DFT results

compound	symmetry	functional	ΔHf [eV per atom]
LaCN2F	P21/m	PET-MAD-S 1.6 (machine-learned potential)	-1.93
In3AlO6	R-3	r2SCAN	-2.19
Ba2ZrPdO6	Fm-3m	LDA	-2.75
LiAgAl2Se4	I-42m	PET-OMAD-S (machine-learned potential)	-0.79